Simulation summary

rev-vdW-DF2 with HSE06 band edges predicts that the As_Si defect in diamond cubic elemental silicon (with the pure elements as reservoirs) (remark: not checked against measurements) has a midgap formation energy of 0.18 eV and a preferred defect charge q with the electron chemical potential at mid-gap of 1 e. PBEsol gives the coincidence interface of Cu(111) with Ti(0001) (matched at 4:3 surface cells, rotated by 30°, Ti strained by -0.6% and -0.6%) (remark: the same calculation in r2SCAN missed its lab check; an idealized interface; its electronic or magnetic state is unsure) a W_ad of 3.64 J m⁻².